Computed values

formula  space group  system  method  result
YAgAl4Ge2  R-3m  (10-10) surface, 4.9 Å film  PBEsol  density of states within about 0.2 eV of the Fermi energy 0.638 states/eV per atom
monoclinic Ni3Si4  C2/m  (001) face, thickness t = 17.9 Å  r2SCAN+rVV10  surface energy γ 1.91 J/m2